With r2SCAN, we obtain for Mg3YTe4 (space group Cmmm, #65) ((001) in-plane biaxial strain of +2%) a longest Te bond length in the first coordination shell of 3.132 angstrom and an out-of-plane strain ε⊥ for the (001) orientation of -1.266 %.